C24H32CuN8O4S2 (space group P-1) by r2SCAN+rVV10 -> 45 component of the elastic stiffness tensor in Voigt notation 0.2 GPa, 46 component of the elastic stiffness tensor in Voigt notation 0.5 GPa, 56 component of the elastic stiffness tensor in Voigt notation 2.1 GPa
C$_5$H$_8$FNO$_2$ (space group P2$_1$2$_1$2$_1$, orthorhombic) by r2SCAN+rVV10 -> 44 component of the elastic stiffness tensor in Voigt notation 11.5 GPa, 55 component of the elastic stiffness tensor in Voigt notation 22.0 GPa, 66 component of the elastic stiffness tensor in Voigt notation 10.5 GPa
CsTh$_2$(PO$_4$)$_3$ (space group C2/c, monoclinic) by r²SCAN -> 11 component of the elastic stiffness tensor in Voigt notation 176 GPa, 12 component of the elastic stiffness tensor in Voigt notation 56.4 GPa, 13 component of the elastic stiffness tensor in Voigt notation 54.3 GPa, 22 component of the elastic stiffness tensor in Voigt notation 225 GPa, 23 component of the elastic stiffness tensor in Voigt notation 66.6 GPa, 33 component of the elastic stiffness tensor in Voigt notation 145 GPa
C$_8$H$_7$Cl$_2$N$_3$S (space group P$\bar{1}$, triclinic) by r2SCAN+rVV10 -> 24 component of the elastic stiffness tensor in Voigt notation -0.2 GPa, 25 component of the elastic stiffness tensor in Voigt notation -3.5 GPa, 26 component of the elastic stiffness tensor in Voigt notation -1.3 GPa, 34 component of the elastic stiffness tensor in Voigt notation 1.2 GPa, 35 component of the elastic stiffness tensor in Voigt notation -6.4 GPa, 36 component of the elastic stiffness tensor in Voigt notation 0.2 GPa
W2NCl8 (space group P-1) by r2SCAN+U+rVV10 -> 44 component of the elastic stiffness tensor in Voigt notation 8.0 GPa, 55 component of the elastic stiffness tensor in Voigt notation 8.9 GPa, 66 component of the elastic stiffness tensor in Voigt notation 4.7 GPa, 14 component of the elastic stiffness tensor in Voigt notation 0.1 GPa, 15 component of the elastic stiffness tensor in Voigt notation -3.6 GPa, 16 component of the elastic stiffness tensor in Voigt notation 1.1 GPa
Fe$_2$Rh$_6$Ir (space group C2/m, monoclinic) by r²SCAN -> 46 component of the elastic stiffness tensor in Voigt notation -3.1 GPa
C$_6$H$_{18}$Cl$_4$P$_2$Si (space group P2$_1$/c, monoclinic) by r2SCAN+rVV10 -> 11 component of the elastic stiffness tensor in Voigt notation 20.4 GPa, 12 component of the elastic stiffness tensor in Voigt notation 6.7 GPa, 13 component of the elastic stiffness tensor in Voigt notation 7.1 GPa, 22 component of the elastic stiffness tensor in Voigt notation 18.4 GPa, 23 component of the elastic stiffness tensor in Voigt notation 11.1 GPa, 33 component of the elastic stiffness tensor in Voigt notation 20.0 GPa
Sc$_5$CS$_5$ (space group C2/m, monoclinic) by r²SCAN -> 46 component of the elastic stiffness tensor in Voigt notation 2.0 GPa
CaPd4Au8 (space group I4/mmm) by r²SCAN -> 11 component of the elastic stiffness tensor in Voigt notation 210 GPa, 12 component of the elastic stiffness tensor in Voigt notation 84.7 GPa, 13 component of the elastic stiffness tensor in Voigt notation 105 GPa, 33 component of the elastic stiffness tensor in Voigt notation 144 GPa, 44 component of the elastic stiffness tensor in Voigt notation 37.9 GPa, 66 component of the elastic stiffness tensor in Voigt notation 14.7 GPa
silver carbonate (space group P2$_1$/m, monoclinic) by r²SCAN -> 44 component of the elastic stiffness tensor in Voigt notation 27.0 GPa, 55 component of the elastic stiffness tensor in Voigt notation 24.2 GPa, 66 component of the elastic stiffness tensor in Voigt notation 7.8 GPa, 15 component of the elastic stiffness tensor in Voigt notation 14.1 GPa, 25 component of the elastic stiffness tensor in Voigt notation 28.5 GPa, 35 component of the elastic stiffness tensor in Voigt notation 35.5 GPa
La2Ir2Ga (space group Immm) by r²SCAN -> 44 component of the elastic stiffness tensor in Voigt notation 13.6 GPa, 55 component of the elastic stiffness tensor in Voigt notation 20.5 GPa, 66 component of the elastic stiffness tensor in Voigt notation 31.2 GPa
LaRhF$_6$ (space group Fm$\bar{3}$m, cubic) by r²SCAN -> 11 component of the elastic stiffness tensor in Voigt notation 210 GPa, 12 component of the elastic stiffness tensor in Voigt notation 20.3 GPa, 44 component of the elastic stiffness tensor in Voigt notation 8.9 GPa
Ba$_4$Mg$_3$ (space group I4/mmm, tetragonal) by r²SCAN -> 11 component of the elastic stiffness tensor in Voigt notation 21.1 GPa, 12 component of the elastic stiffness tensor in Voigt notation 8.2 GPa, 13 component of the elastic stiffness tensor in Voigt notation 9.6 GPa, 33 component of the elastic stiffness tensor in Voigt notation 19.1 GPa, 44 component of the elastic stiffness tensor in Voigt notation 8.8 GPa, 66 component of the elastic stiffness tensor in Voigt notation 11.6 GPa
Ag$_4$SnSe$_5$ (space group I4/m, tetragonal) by r²SCAN -> 11 component of the elastic stiffness tensor in Voigt notation 92.0 GPa, 12 component of the elastic stiffness tensor in Voigt notation 38.2 GPa, 13 component of the elastic stiffness tensor in Voigt notation 46.6 GPa, 33 component of the elastic stiffness tensor in Voigt notation 128 GPa, 44 component of the elastic stiffness tensor in Voigt notation 18.7 GPa, 66 component of the elastic stiffness tensor in Voigt notation 26.5 GPa
MnAu$_7$ (space group I4/mmm, tetragonal) by r²SCAN -> 11 component of the elastic stiffness tensor in Voigt notation 171 GPa, 12 component of the elastic stiffness tensor in Voigt notation 133 GPa, 13 component of the elastic stiffness tensor in Voigt notation 136 GPa, 33 component of the elastic stiffness tensor in Voigt notation 170 GPa, 44 component of the elastic stiffness tensor in Voigt notation 39.3 GPa, 66 component of the elastic stiffness tensor in Voigt notation 29.2 GPa
LaCuZn (space group P-6m2) by r²SCAN -> 11 component of the elastic stiffness tensor in Voigt notation 97.9 GPa, 12 component of the elastic stiffness tensor in Voigt notation 71.5 GPa, 13 component of the elastic stiffness tensor in Voigt notation 50.2 GPa, 33 component of the elastic stiffness tensor in Voigt notation 56.3 GPa, 44 component of the elastic stiffness tensor in Voigt notation 13.7 GPa
Ca$_2$TiPt$_3$Si$_4$ (space group P$\bar{4}$m2, tetragonal) by r²SCAN -> 11 component of the elastic stiffness tensor in Voigt notation 180 GPa, 12 component of the elastic stiffness tensor in Voigt notation 76.2 GPa, 13 component of the elastic stiffness tensor in Voigt notation 111 GPa, 33 component of the elastic stiffness tensor in Voigt notation 189 GPa, 44 component of the elastic stiffness tensor in Voigt notation 52.7 GPa, 66 component of the elastic stiffness tensor in Voigt notation 42.9 GPa
Ni$_4$Sb$_3$Te$_5$ (space group R3, rhombohedral) by r²SCAN -> 15 component of the elastic stiffness tensor in Voigt notation -0.8 GPa
potassium cadmium trichloride (space group Pnma, orthorhombic) by r2SCAN+rVV10 -> 44 component of the elastic stiffness tensor in Voigt notation 14.8 GPa, 55 component of the elastic stiffness tensor in Voigt notation 11.4 GPa, 66 component of the elastic stiffness tensor in Voigt notation 20.7 GPa
Y2GaAlC (space group P4/mmm) by r²SCAN -> 11 component of the elastic stiffness tensor in Voigt notation 201 GPa, 12 component of the elastic stiffness tensor in Voigt notation 17.3 GPa, 13 component of the elastic stiffness tensor in Voigt notation 59.8 GPa, 33 component of the elastic stiffness tensor in Voigt notation 208 GPa, 44 component of the elastic stiffness tensor in Voigt notation 85.0 GPa, 66 component of the elastic stiffness tensor in Voigt notation 48.6 GPa
Sn$_5$TeSe$_5$ (space group C2/m, monoclinic) by r2SCAN+rVV10 -> 11 component of the elastic stiffness tensor in Voigt notation 74.8 GPa, 12 component of the elastic stiffness tensor in Voigt notation 19.7 GPa, 13 component of the elastic stiffness tensor in Voigt notation 35.7 GPa, 22 component of the elastic stiffness tensor in Voigt notation 86.2 GPa, 23 component of the elastic stiffness tensor in Voigt notation 12.3 GPa, 33 component of the elastic stiffness tensor in Voigt notation 76.8 GPa
thallium(I) trithiocarbonate (space group C2/c, monoclinic) by r2SCAN+rVV10 -> 11 component of the elastic stiffness tensor in Voigt notation 40.0 GPa, 12 component of the elastic stiffness tensor in Voigt notation 21.2 GPa, 13 component of the elastic stiffness tensor in Voigt notation 17.3 GPa, 22 component of the elastic stiffness tensor in Voigt notation 23.2 GPa, 23 component of the elastic stiffness tensor in Voigt notation 11.4 GPa, 33 component of the elastic stiffness tensor in Voigt notation 38.0 GPa
Cu2(OH)3Cl (space group Pnma) by r²SCAN -> 44 component of the elastic stiffness tensor in Voigt notation 40.0 GPa, 55 component of the elastic stiffness tensor in Voigt notation 20.9 GPa, 66 component of the elastic stiffness tensor in Voigt notation 13.4 GPa
Ti$_2$Nb$_6$Sn (space group C2/m, monoclinic) by r²SCAN -> 46 component of the elastic stiffness tensor in Voigt notation -11.2 GPa
Cs$_2$Al$_2$Sb$_2$O$_7$ (space group P$\bar{3}$m1, trigonal) by r²SCAN -> 11 component of the elastic stiffness tensor in Voigt notation 133 GPa, 12 component of the elastic stiffness tensor in Voigt notation 51.8 GPa, 13 component of the elastic stiffness tensor in Voigt notation 16.9 GPa, 33 component of the elastic stiffness tensor in Voigt notation 45.6 GPa, 44 component of the elastic stiffness tensor in Voigt notation 13.2 GPa, 14 component of the elastic stiffness tensor in Voigt notation -3.5 GPa
Zr$_3$N$_2$ (space group Immm, orthorhombic) by r²SCAN -> 44 component of the elastic stiffness tensor in Voigt notation 92.3 GPa, 55 component of the elastic stiffness tensor in Voigt notation 112 GPa, 66 component of the elastic stiffness tensor in Voigt notation 112 GPa
Ba$_4$Ti$_{11}$O$_{26}$ (space group P1, triclinic) by r²SCAN -> 45 component of the elastic stiffness tensor in Voigt notation -0.2 GPa, 46 component of the elastic stiffness tensor in Voigt notation -0.2 GPa, 56 component of the elastic stiffness tensor in Voigt notation 6.0 GPa
Ca$_2$Rh$_2$Ga$_3$Sn (space group Cm, monoclinic) by r²SCAN -> 44 component of the elastic stiffness tensor in Voigt notation 60.6 GPa, 55 component of the elastic stiffness tensor in Voigt notation 35.9 GPa, 66 component of the elastic stiffness tensor in Voigt notation 26.1 GPa, 15 component of the elastic stiffness tensor in Voigt notation 1.6 GPa, 25 component of the elastic stiffness tensor in Voigt notation 0.8 GPa, 35 component of the elastic stiffness tensor in Voigt notation -3.4 GPa
La$_6$Pd$_6$P$_{17}$ (space group I$\bar{4}$3m, cubic) by r²SCAN -> 11 component of the elastic stiffness tensor in Voigt notation 192 GPa, 12 component of the elastic stiffness tensor in Voigt notation 54.7 GPa, 44 component of the elastic stiffness tensor in Voigt notation 44.5 GPa
MgFe(CO$_3$)$_2$ (space group P$\bar{1}$, triclinic) by r2SCAN+U -> 45 component of the elastic stiffness tensor in Voigt notation 9.3 GPa, 46 component of the elastic stiffness tensor in Voigt notation -12.2 GPa, 56 component of the elastic stiffness tensor in Voigt notation -5.3 GPa
K$_2$GeSe$_3$ (space group P$\bar{1}$, triclinic) by r2SCAN+rVV10 -> 44 component of the elastic stiffness tensor in Voigt notation 12.6 GPa, 55 component of the elastic stiffness tensor in Voigt notation 6.4 GPa, 66 component of the elastic stiffness tensor in Voigt notation 5.2 GPa, 14 component of the elastic stiffness tensor in Voigt notation 2.0 GPa, 15 component of the elastic stiffness tensor in Voigt notation -2.7 GPa, 16 component of the elastic stiffness tensor in Voigt notation -2.6 GPa
Ag$_2$GaSe$_2$S (space group Cc, monoclinic) by r²SCAN -> 44 component of the elastic stiffness tensor in Voigt notation 8.0 GPa, 55 component of the elastic stiffness tensor in Voigt notation 12.0 GPa, 66 component of the elastic stiffness tensor in Voigt notation 14.7 GPa, 15 component of the elastic stiffness tensor in Voigt notation 5.8 GPa, 25 component of the elastic stiffness tensor in Voigt notation -4.7 GPa, 35 component of the elastic stiffness tensor in Voigt notation -1.9 GPa